Calculated properties

Formula & Space group & Case & Functional & Surface formation energy [J/m²] \\
\hline
Ti2TcSi2 & P4/mbm & (211) surface & r2SCAN & 2.06 \\